Formula	System	Theory	Remark	Result
aqueous cleavage of the Si-N bond of Si(OPO(OH)2)(OH)2-NHSiH3 (a cluster model of nitride in phosphoric acid) by HF	3 additional explicit water molecules, 1 M etchant, associative mechanism	ωB97M-V/SMD//B3LYP-D4	this method missed its lab check	free energy of the pre-reaction complex with respect to the isolated reactants at 25 °C -9.1 kJ/mol; free energy of the Si–F bond-forming transition state TS1 relative to the isolated reactants at 25 °C 14.5 kJ/mol; Gibbs free energy change for forming the intermediate adduct from the separated reactants at 25 °C -39.4 kJ/mol; G$_{rel}$(TS2) at 25 °C (Si–N bond rupture, isolated reactants = 0) -26.6 kJ/mol; free energy of the product complex with respect to the isolated reactants at 25 °C -72.4 kJ/mol
H$_{2}$O$_{2}$-mediated oxidation of the Ge–Ge bond of Ge(SiH$_{3}$)$_{2}$(OH)-GeH$_{3}$ (a molecular model of SiGe) in water	one-step oxidation, [etchant] = 1 M, 3 extra explicit H2O	PBE0-D3(BJ)/SMD//B3LYP-D4	this method missed its lab check	free energy of the pre-reaction complex with respect to the isolated reactants at 25 °C 16.6 kJ/mol; Gibbs energy of the transition state relative to the separated reactants (2 Ge-O bonds form, Ge-Ge breaks, O-O breaks and 2 H transfers, 25 °C) 137.1 kJ/mol; free energy of the product complex with respect to the isolated reactants at 25 °C -334.1 kJ/mol
aqueous cleavage of the Si-O bond of Si(OSi(OH)3)2(OH)-OSi(OH)3 (a cluster model of SiO2) by HF	3 additional explicit water molecules, 1 M etchant, associative mechanism	PBE0-D3(BJ)/SMD//B3LYP-D4	this method missed its lab check	free energy of the pre-reaction complex with respect to the isolated reactants at 25 °C 6.0 kJ/mol; G(TS1) − G(separated reactants) for Si–F bond formation with H transfer at 25 °C 60.9 kJ/mol; Gibbs free energy change for forming the intermediate adduct from the separated reactants at 25 °C 55.1 kJ/mol; free energy of the product complex with respect to the isolated reactants at 25 °C 4.7 kJ/mol
aqueous Si-N bond scission in Si(NH$_{2}$)$_{3}$-NHSiH$_{3}$ (a cluster representing silicon nitride) by H$_{3}$PO$_{4}$ in the presence of H$_{3}$O⁺	microsolvated by 3 additional H2O, c(preassociated etchant) = 1 mol/L, associative path	r²SCAN-D4/SMD//B3LYP-D4	this method missed its lab check	free energy of the pre-reaction complex with respect to the isolated reactants at 25 °C -51.5 kJ/mol; free energy of the Si–O bond-forming transition state TS1 relative to the isolated reactants at 25 °C -32.1 kJ/mol; free energy of intermediate 1 (adduct) at 25 °C with respect to the separated reactants -113.2 kJ/mol; free energy of the hydrogen-transfer transition state TS2 with respect to the isolated reactants at 25 °C -103.2 kJ/mol; second-intermediate free energy referenced to the free reactants (adduct, 25 °C) -109.0 kJ/mol; G(TS3, Si-O forming) − G(separated reactants) at 25 °C -84.0 kJ/mol
cleavage of the Si–O bond by HF in water for the Si(OH)$_{3}$-OGe(OH)$_{3}$ cluster model of oxidized SiGe	3 additional explicit water molecules, 1 M etchant, associative mechanism	ωB97M-V/SMD//B3LYP-D4	this method missed its lab check	free energy of the pre-reaction complex with respect to the isolated reactants at 25 °C 14.2 kJ/mol; G(TS1) − G(separated reactants) for Si–F bond formation with H transfer at 25 °C 47.8 kJ/mol; free energy of intermediate 1 (adduct) at 25 °C with respect to the separated reactants 29.1 kJ/mol; free energy of the hydrogen-transfer transition state TS2 with respect to the isolated reactants at 25 °C 29.1 kJ/mol; second-intermediate free energy referenced to the free reactants (adduct, 25 °C) 21.0 kJ/mol; Gibbs free energy of TS3 (Si-O bond cleavage) relative to the separated reactants at 25 °C 23.2 kJ/mol
HF attack on a SiH(GeH$_{3}$)F-GeH$_{3}$ cluster representing SiGe with Si–Ge bond rupture in aqueous medium	3 additional explicit water molecules, 1 M etchant, associative mechanism	r²SCAN-D4/SMD//B3LYP-D4	this method missed its lab check	free energy of the pre-reaction complex with respect to the isolated reactants at 25 °C 29.1 kJ/mol; G(TS1) − G(separated reactants) for Si–F bond formation with H transfer at 25 °C 28.2 kJ/mol; free energy of intermediate 1 (adduct) at 25 °C with respect to the separated reactants 24.8 kJ/mol; G$_{rel}$(TS2) at 25 °C (Si–Ge bond rupture, isolated reactants = 0) 68.3 kJ/mol; G(INT2) − G(separated reactants) at 25 °C (bond broken, new group on the center) 56.5 kJ/mol; ΔG(TS3, H transfer) vs. separated reactants at 25 °C 81.2 kJ/mol
the aqueous cleavage of the Ge-H bond of GeH(GeH3)2-H (a cluster model of germanium) by H3PO4	3 further explicit waters, etchant at 1 mol/L, direct path with no adduct	r²SCAN-D4/SMD//B3LYP-D4	this method missed its lab check	free energy of the pre-reaction complex with respect to the isolated reactants at 25 °C 30.6 kJ/mol; free energy barrier measured from the isolated reactants at 25 °C for forming Ge–O and breaking Ge–H with 3 H transfers 137.1 kJ/mol; free energy of the product complex with respect to the isolated reactants at 25 °C 13.3 kJ/mol
the aqueous cleavage of the Si-N bond of SiH(OH)2-NHSiH3 (a cluster model of silicon nitride) by acid hydrolysis with H3O⁺	3 further explicit waters, etchant at 1 mol/L, associative path	ωB97M-V/C-PCM//B3LYP-D4	this method missed its lab check	free energy of the pre-reaction complex with respect to the isolated reactants at 25 °C 21.7 kJ/mol; Gibbs free energy change for forming the intermediate adduct from the separated reactants at 25 °C 14.5 kJ/mol; ΔG(separated reactants → TS2) for Si–N bond cleavage with transfer of hydrogen at 25 °C 24.7 kJ/mol; free energy of the product complex with respect to the isolated reactants at 25 °C -42.1 kJ/mol
Ge wet-etch step modeled by Ge-Ge cleavage of the Ge(GeH$_{3}$)$_{2}$(OH)-GeH$_{3}$ cluster with F⁻(aq)	3 extra explicit H2O, [etchant] = 1 M, direct route, no adduct	PBE0-D3(BJ)/SMD//B3LYP-D4	this method missed its lab check	free energy of the pre-reaction complex with respect to the isolated reactants at 25 °C 24.5 kJ/mol; Gibbs energy with respect to the infinitely separated reactants of the intermediate with the bond cleaved and a new group attached to the centre at 25 °C 116.1 kJ/mol; free energy of the hydrogen-transfer transition state TS2 with respect to the isolated reactants at 25 °C 129.1 kJ/mol; free energy of the product complex with respect to the isolated reactants at 25 °C 67.7 kJ/mol
aqueous cleavage of the Si-O bond of SiF3-OGe(OH)3 (a cluster model of SiGe's oxide) by water (helped by H3PO4)	3 additional explicit water molecules, 1 M etchant, associative mechanism	r²SCAN-D4/SMD//B3LYP-D4	this method missed its lab check	free energy of the pre-reaction complex with respect to the isolated reactants at 25 °C 18.9 kJ/mol; free energy of the Si–O bond-forming transition state TS1 relative to the isolated reactants at 25 °C 25.4 kJ/mol; free energy of intermediate 1 (adduct) at 25 °C with respect to the separated reactants -6.7 kJ/mol; ΔG(separated reactants → transition state 2) for forming the Si–O bond at 25 °C 25.6 kJ/mol; second-intermediate free energy referenced to the free reactants (adduct, 25 °C) 11.8 kJ/mol; G(TS3, Si-O breaking + H transfer) − G(separated reactants) at 25 °C 35.2 kJ/mol
the aqueous oxidation of the Si-C bond of Si(OSiH3)3-CH3 (a cluster model of a low-k organosilicate) by H2O2 with F⁻	3 further explicit waters, etchant at 1 mol/L, its parts already together, multistep oxidation	ωB97M-V/SMD//B3LYP-D4	this method missed its lab check	free energy of the pre-reaction complex with respect to the isolated reactants at 25 °C 28.3 kJ/mol; G(TS1) − G(separated reactants) for Si–O bond formation with H transfer at 25 °C 74.3 kJ/mol; Gibbs free energy change for forming the intermediate adduct from the separated reactants at 25 °C 69.4 kJ/mol; Gibbs energy of the second transition state relative to the separated reactants (C-O forms, Si-C breaks, O-O breaks and H transfer, 25 °C) 157.9 kJ/mol; free energy of the product complex with respect to the isolated reactants at 25 °C -310.2 kJ/mol
reaction of the silicon oxynitride model cluster Si(NHSiH$_{3}$)(OSiH$_{3}$)(OH)-NHSiH$_{3}$ with HF in water to break the Si–N bond	3 additional explicit water molecules, 1 M etchant, associative mechanism	LC-ωPBE-D3(BJ)/SMD//B3LYP-D4	this method missed its lab check	free energy of the pre-reaction complex with respect to the isolated reactants at 25 °C 34.4 kJ/mol; free energy of the Si–F bond-forming transition state TS1 relative to the isolated reactants at 25 °C 52.5 kJ/mol; free energy of intermediate 1 (adduct) at 25 °C with respect to the separated reactants -2.3 kJ/mol; second-intermediate free energy referenced to the free reactants (adduct, 25 °C) -2.8 kJ/mol; G$_{rel}$(TS2) at 25 °C (Si–N bond rupture, isolated reactants = 0) 10.0 kJ/mol; free energy of the product complex with respect to the isolated reactants at 25 °C -13.2 kJ/mol
attack of aqueous OH⁻, accompanied by N(CH$_{3}$)$_{4}$⁺, that breaks the Ge–Ge bond of the Ge cluster model Ge(GeH$_{3}$)(OH)$_{2}$-GeH$_{3}$	microsolvated by 3 additional H2O, c(preassociated etchant) = 1 mol/L, associative path	LC-ωPBE-D3(BJ)/SMD//B3LYP-D4	this method missed its lab check	free energy of the pre-reaction complex with respect to the isolated reactants at 25 °C 0.6 kJ/mol; free energy of the Ge–O bond-forming transition state TS1 relative to the isolated reactants at 25 °C 34.5 kJ/mol; free energy of intermediate 1 (adduct) at 25 °C with respect to the separated reactants 21.0 kJ/mol; free energy of the second transition state (Ge–Ge bond breaking) with respect to the isolated reactants at 25 °C 67.3 kJ/mol; G(INT2) − G(separated reactants) at 25 °C (bond broken, new group on the center) 51.9 kJ/mol; ΔG(TS3, H transfer) vs. separated reactants at 25 °C 71.6 kJ/mol
the aqueous cleavage of the In-N bond of InCl2(H2O)-NH2 (a cluster model of InN) by water	3 further explicit waters, in pure water, hydrolysis	ωB97M-V/C-PCM//B3LYP-D4	this method missed its lab check; includes the metal's uptake of water; the metal may hold too few waters	free energy of the pre-reaction complex with respect to the isolated reactants at 25 °C -25.4 kJ/mol; ΔG‡ (In–N cleavage, 25 °C, vs. separated reactants) 31.1 kJ/mol; free energy of the product complex with respect to the isolated reactants at 25 °C -1.9 kJ/mol
cleavage of the Ga–P bond by aqueous OH⁻ in the Ga(OH)$_{2}$(H$_{2}$O)-PH$_{2}$ cluster model of GaP	hydrolysis in 1 M etchant with 3 extra explicit solvent waters	r²SCAN-D4/SMD//B3LYP-D4	this method missed its lab check; includes the metal's uptake of water; the metal may hold too few waters	free energy of the pre-reaction complex with respect to the isolated reactants at 25 °C -57.6 kJ/mol; free energy of activation for step 1 (Ga-P bond rupture with Ga-O bond formation) relative to the separate reactants at 25 °C 29.8 kJ/mol; Gibbs energy of the intermediate relative to the separated reactants (with the bond broken and no new group other than water on the metal, 25 °C) 9.6 kJ/mol; free energy of the product complex with respect to the isolated reactants at 25 °C -60.6 kJ/mol
reaction in water in which HO$_{2}$⁻ retains its O–O bond while cleaving the Mo–O bond of a MoO$_{2}$(OH)-OMoO$_{2}$OH cluster used to model MoO$_{3}$	3 additional explicit water molecules, 1 M etchant, pathway in which the metal first binds the incoming group	ωB97M-V/C-PCM//B3LYP-D4	this method missed its lab check; includes the metal's uptake of water; the metal may hold too few waters; forms with a further bridge, which can be much lower, were left out	free energy of the pre-reaction complex with respect to the isolated reactants at 25 °C -96.6 kJ/mol; ΔG for forming the first intermediate, with the bond unbroken and a new non-water ligand on the metal, from the separate reactants at 25 °C -96.4 kJ/mol; free energy of the hydrogen-transfer transition state TS2 with respect to the isolated reactants at 25 °C -74.1 kJ/mol; free energy of intermediate 2, with the bond unbroken and a new non-aqua ligand on the metal centre, relative to the isolated reactants at 25 °C -124.1 kJ/mol; free energy of the product complex with respect to the isolated reactants at 25 °C -92.5 kJ/mol
the aqueous cleavage of the Ga-N bond of Ga(OH)2(H2O)-NHGa(OH)2(H2O) (a cluster model of GaN) by oxalic acid	3 further explicit waters, etchant at 1 mol/L, a path on which the metal first binds the new group	ωB97M-V/C-PCM//B3LYP-D4	this method missed its lab check; includes the metal's uptake of water; the metal may hold too few waters; forms with a further bridge, which can be much lower, were left out	free energy of the pre-reaction complex with respect to the isolated reactants at 25 °C 4.2 kJ/mol; ΔG for forming the first intermediate, with the bond unbroken and a new non-water ligand on the metal, from the separate reactants at 25 °C -10.7 kJ/mol; ΔG(separated reactants → transition state 2) for forming the Ga–O bond at 25 °C 1.2 kJ/mol; free energy of intermediate 2, with the bond unbroken and a new non-aqua ligand on the metal centre, relative to the isolated reactants at 25 °C -58.2 kJ/mol; free energy of the product complex with respect to the isolated reactants at 25 °C -95.5 kJ/mol
Ti–N bond cleavage in Ti(OH)$_{3}$-NH$_{2}$ (a cluster model of an oxidized titanium nitride surface) by HF$_{2}$⁻ in aqueous solution	3 additional explicit water molecules, 1 M etchant, pathway in which the metal first binds the incoming group	r²SCAN-D4/SMD//B3LYP-D4	this method missed its lab check; includes the metal's uptake of water; the metal may hold too few waters	free energy of the pre-reaction complex with respect to the isolated reactants at 25 °C -5.4 kJ/mol; free energy of the Ti–F bond-forming transition state TS1 relative to the isolated reactants at 25 °C 2.9 kJ/mol; ΔG for forming the first intermediate, with the bond unbroken and a new non-water ligand on the metal, from the separate reactants at 25 °C -42.4 kJ/mol; ΔG(separated reactants → transition state 2) for forming the Ti–F bond at 25 °C -23.7 kJ/mol; free energy of intermediate 2, with the bond unbroken and a new non-aqua ligand on the metal centre, relative to the isolated reactants at 25 °C -69.1 kJ/mol; Gibbs free energy of TS3 (Ti-N bond cleavage) relative to the separated reactants at 25 °C -46.9 kJ/mol
HF/H$_{3}$O⁺-mediated cleavage of the Ti–N bond in aqueous solution (oxidised titanium nitride surface modelled as a Ti(OH)$_{3}$-NH$_{2}$ cluster)	3 additional explicit water molecules, 1 M preassociated etchant, incoming ligand binds to the metal first	ωB97M-V/SMD//B3LYP-D4	this method missed its lab check; includes the metal's uptake of water; the metal may hold too few waters	free energy of the pre-reaction complex with respect to the isolated reactants at 25 °C -60.6 kJ/mol; Gibbs free energy of the first transition state (Ti-F bond formation and 2 H transfers) relative to the separated reactants at 25 °C -39.6 kJ/mol; Gibbs free energy of the intermediate (bond intact, new non-water ligand on the metal) relative to the separated reactants at 25 °C -98.0 kJ/mol; ΔG(separated reactants → TS2) for Ti–N bond cleavage with transfer of hydrogen at 25 °C -54.8 kJ/mol; free energy of the product complex with respect to the isolated reactants at 25 °C -87.5 kJ/mol
HF-aided breaking of the Si-Cl bond of Si(OH)$_{3}$-Cl by H2O under aqueous conditions	3 extra explicit H2O, [etchant] = 1 M, direct route, no adduct	ωB97M-V/C-PCM//B3LYP-D4	this method missed its lab check	free energy of the pre-reaction complex with respect to the isolated reactants at 25 °C 30.3 kJ/mol; Gibbs energy of activation Δ‡G with respect to the separate reactants (Si-O forms as Si-Cl breaks, transfer of 2 H, T = 25 °C) 52.9 kJ/mol; free energy of the product complex with respect to the isolated reactants at 25 °C -3.9 kJ/mol
aqueous cleavage of the Si-O bond of Si(OSi(OH)3)F2-OSi(OH)3 (a cluster model of SiO2) by HF	3 additional explicit water molecules, 1 M etchant, associative mechanism	LC-ωPBE-D3(BJ)/SMD//B3LYP-D4	this method missed its lab check	free energy of the pre-reaction complex with respect to the isolated reactants at 25 °C 12.2 kJ/mol; G(TS1) − G(separated reactants) for Si–F bond formation with H transfer at 25 °C 40.2 kJ/mol; free energy of intermediate 1 (adduct) at 25 °C with respect to the separated reactants 11.7 kJ/mol; second-intermediate free energy referenced to the free reactants (adduct, 25 °C) 27.0 kJ/mol; Gibbs free energy of TS3 (Si-O bond cleavage) relative to the separated reactants at 25 °C 35.7 kJ/mol; free energy of the product complex with respect to the isolated reactants at 25 °C 24.8 kJ/mol
reaction in which H$_{2}$SO$_{5}$ in water oxidizes the silicon–germanium bond of the SiGe model cluster Si(GeH$_{3}$)(OH)$_{2}$-GeH$_{3}$	3 additional explicit water molecules, 1 M preassociated etchant, single-step oxidation	r²SCAN-D4/SMD//B3LYP-D4	this method missed its lab check	free energy of the pre-reaction complex with respect to the isolated reactants at 25 °C 5.3 kJ/mol; free energy of the product complex with respect to the isolated reactants at 25 °C -460.9 kJ/mol
Zr-O bond breaking by H2O in the water-solvated ZrF$_{3}$-OZr(OH)$_{3}$ cluster model of ZrO$_{2}$	hydrolysis in pure water, 3 additional explicit water molecules	PBE0-D3(BJ)/SMD//B3LYP-D4	this method missed its lab check; includes the metal's uptake of water; the metal may hold too few waters; forms with a further bridge, which can be much lower, were left out	free energy of the pre-reaction complex with respect to the isolated reactants at 25 °C -65.0 kJ/mol; ΔG‡ (Zr–O cleavage, 25 °C, vs. separated reactants) -16.9 kJ/mol; free energy of the product complex with respect to the isolated reactants at 25 °C -53.5 kJ/mol
the aqueous cleavage of the In-O bond of [In(OH)3-OSi(OH)3]⁻ (a cluster model of a silicate of In) by water	3 further explicit waters, in pure water, hydrolysis	ωB97M-V/C-PCM//B3LYP-D4	this method missed its lab check; includes the metal's uptake of water; the metal may hold too few waters; forms with a further bridge, which can be much lower, were left out	free energy of the pre-reaction complex with respect to the isolated reactants at 25 °C -11.5 kJ/mol; ΔG‡ (In–O cleavage, 25 °C, vs. separated reactants) 10.4 kJ/mol; free energy of the product complex with respect to the isolated reactants at 25 °C 7.3 kJ/mol